Calculations on polar orthorhombic (Pca21) ZrO2 with Er on 6.25% of the cation sites and compensating vacancies on 1.56% of the O sites ((001) film at +2% biaxial strain, one quasi-random Zr30Er2O63 cell, uniform polarization reversal with the polar and spacer layers swapping roles) with PBEsol (remark: not checked against measurements; probably an upper bound) yield a switching barrier of 12.3 meV per formula unit.